Calculated properties

HISS run on Si on Ga's site with added H near the interface of Al2O3 on cation-terminated In0.5Ga0.5As(001), distance into In0.5Ga0.5As from interface 1: 3.7 Å (upper cation-terminated (001) face of In0.5Ga0.5As, Al2O3 overlayer) (remark: one site in one model; one charge is only metastable; the passivant doesn't stay bonded at the defect; includes a wider rearrangement of the stack; the same calculation in HSE06 missed its lab check) finished: transition level above valence band of In0.5Ga0.5As (+2/+1) = 1.06 eV